Co$_4$GeSi$_3$ [R3, No. 146] / PBE (remark: doubtful: it includes the strain energy of another functional's geometry) / ΔH$_f$: -0.48 eV atom⁻¹